Calculated properties

According to PBEsol on HSE06 geometries, Co at the Ti position in anatase (TiO2) (charge -1, spin 2, about Cs symmetry, nucleus: Ti with 6 O at 1.87 to 2.00 Å, 3.78 Å from the atom with the most spin) (remark: not checked against measurements) has a quadrupole coupling eQVzz/h of ⁴⁷Ti of -10.2 MHz.